Simulation summary

Task: estimate the r2SCAN+rVV10 and r2SCAN result for Ag2MgSiTe4 [I-42m, #121].
Answer: maximum thickness-shear electromechanical coupling coefficient k² 0.8 %, maximum clamped-film piezoelectric constant e31,f 0.15 C m⁻² and highest piezoelectric harvester figure of merit 0.2 GPa

Task: estimate the r2SCAN result for red zinc diphosphide.
Answer: maximum thickness-shear electromechanical coupling coefficient k² 0.0 %, maximum clamped-film piezoelectric constant e31,f 0.01 C m⁻² and highest piezoelectric harvester figure of merit 0 GPa